DFT results

CdGePAs (space group P1) was studied in PBEsol, where its ΔE$_{f}$ equals -0.07 eV per atom. Fe$_{2}$CoNi (space group P$\bar{6}$m2) was studied in r2SCAN (remark: doubtful: it includes the strain energy of another functional's geometry), where its ΔE$_{f}$ equals 0.07 eV per atom. RbCrSnSe$_{4}$ (space group P1) (56% unlike-species pairs, P1 ordering) was studied in r2SCAN, where its ΔE$_{f}$ equals -0.88 eV per atom. Zr$_{4}$C$_{2}$NO (space group R$\bar{3}$m) was studied in r2SCAN, where its ΔE$_{f}$ equals -1.80 eV per atom. Within r2SCAN, FeCoPt$_{2}$Ni$_{4}$ (space group P$\bar{4}$m2) is found to have a ΔE$_{f}$ of -0.16 eV per atom. YAlCO (space group P6$_{3}$mc) was studied in PBEsol, where its ΔE$_{f}$ equals -1.71 eV per atom. Sr$_{2}$Ni$_{2}$As$_{2}$N (space group C2/m) was studied in HSE06 (remark: doubtful: it includes the strain energy of another functional's geometry), where its ΔE$_{f}$ equals -0.61 eV per atom. WMn$_{2}$Ge (space group P4/mmm) was studied in RPA@PBEsol (remark: doubtful: it includes the strain energy of another functional's geometry), where its ΔE$_{f}$ equals -0.02 eV per atom. Within SevenNet-l3i5 (machine-learned potential), SrAg$_{2}$Se$_{2}$ (space group C2/c) is found to have a ΔE$_{f}$ of -0.85 eV per atom. K$_{2}$IrBr$_{5}$ (space group P4/mmm) was studied in LDA, where its ΔE$_{f}$ equals -1.32 eV per atom. Ac$_{2}$SeTeF$_{2}$ (space group P$\bar{3}$m1) was studied in PBEsol, where its ΔE$_{f}$ equals -2.95 eV per atom. Ta$_{3}$MoW$_{2}$C$_{3}$ (space group P3m1) was studied in LDA (remark: doubtful: it includes the strain energy of another functional's geometry), where its ΔE$_{f}$ equals -0.39 eV per atom. Within PET-MAD-S 1.6 (machine-learned potential), Sc$_{3}$InGaN$_{5}$ (space group Imm2) is found to have a ΔE$_{f}$ of -1.32 eV per atom. Within MS0, Hf$_{4}$TaNbSe$_{6}$Te$_{6}$ (space group P1) (remark: doubtful: it includes the strain energy of another functional's geometry) is found to have a ΔE$_{f}$ of -0.87 eV per atom. Within MACE-MPA-0 (machine-learned potential), ordered Cs$_{1.5}$Na$_{1.5}$As (space group P3m1) is found to have a ΔE$_{f}$ of -0.32 eV per atom. ZrGaAl$_{2}$ (space group I4/mmm) was studied in MS1 (remark: doubtful: it includes the strain energy of another functional's geometry), where its ΔE$_{f}$ equals -0.54 eV per atom. ordered TiS$_{0.2}$Se$_{1.8}$ (space group P3m1) was studied in r2SCAN (remark: doubtful: it includes the strain energy of another functional's geometry), where its ΔE$_{f}$ equals -1.32 eV per atom. Sn$_{2}$WMoTe$_{8}$ (space group P3m1) was studied in LDA (remark: doubtful: it includes the strain energy of another functional's geometry), where its ΔE$_{f}$ equals 0.01 eV per atom. PtAu$_{2}$InBi (space group P3m1) was studied in LDA (remark: doubtful: it includes the strain energy of another functional's geometry), where its ΔE$_{f}$ equals 0.07 eV per atom. TaPt$_{3}$ (space group Fm$\bar{3}$m) was studied in r2SCAN+SOC, where its ΔE$_{f}$ equals -0.44 eV per atom. La$_{4}$Zn$_{3}$ (space group R$\bar{3}$) was studied in PBEsol, where its ΔE$_{f}$ equals -0.20 eV per atom. Y5Sn3N8 (space group R-3m) was studied in MS1 (remark: doubtful: it includes the strain energy of another functional's geometry), where its ΔE$_{f}$ equals -0.79 eV per atom. CoWS$_{2}$Se$_{2}$ (space group P$\bar{3}$m1) was studied in r2SCAN+rVV10, where its ΔE$_{f}$ equals -0.39 eV per atom. Fe$_{10}$CoNi (space group P$\bar{1}$) was studied in HSE06, where its ΔE$_{f}$ equals -0.14 eV per atom.